Calculated properties

zirconium niobium cobalt silicide (ZrNbCoSi2) [I-4m2, No. 119] by HSE -> computed band gap 0.00 eV
NbSn2S3Se3 [R3, No. 146] by optB88-vdW -> computed band gap 0.00 eV
Ga7N5P2 [I-4m2, No. 119], ε_[001] = +2%, uniaxial by DFT-LDA -> computed band gap 0.00 eV
BaPbHfNbO6 [P4_2/mmc, No. 131] by r²SCAN -> computed band gap 0.00 eV
zinc-blende CdS [F-43m], +2% uniaxial strain along [110] by PBE0 -> computed band gap 2.57 eV [experiment: unstrained CdS (sphalerite, F-43m): band gap = 2.42 eV (298 K)]
Na2OsCl6 [R-3], -1.5% biaxial strain in the (0001) plane by HSE (remark: doubtful) -> computed band gap 1.48 eV
C12H12N2Te2 [P-1], +1.5% uniaxial strain along [001] by HSE06+D3(BJ) -> computed band gap 2.13 eV
Hf6C2B [P-31m, No. 162], P-31m ordered phase, 33% dissimilar pairs by r²SCAN -> computed band gap 0.00 eV
manganese cobalt germanide (Mn3Co4Ge) [Cmmm, No. 65] by BEEF-vdW -> computed band gap 0.00 eV
C10H4Cl2N4S4 [P2_1/c, No. 14] by HSE06+D3 -> computed band gap 2.29 eV
ordered Sn0.8Ge0.2S0.2Se1.8 [Cm, No. 8] by DFT-LDA -> computed band gap 0.30 eV
manganese aluminum silicide (MnAl6Si2) [P-62m, No. 189] by HSE -> computed band gap 0.00 eV